DFT results

Formula	Case	Method	Remark	¹⁷O NMR quadrupolar coupling parameter C_Q [MHz]	Asymmetry parameter of the nuclear quadrupole interaction
amorphous In-Ga-Zn oxide (In:Ga:Zn = 1:2:1)	O atom (bonded to 3 Ga; 3.59 Å from the defect) at an O vacancy (charge 0; the missing O was bonded to 3 Ga; nearest metals Ga at 1.6 Å, Ga at 1.6 Å, Ga at 2.4 Å, Ga at 3.2 Å and Zn at 3.4 Å)	r2SCAN	such values missed their lab check; a learned potential made the glass	6.13	0.18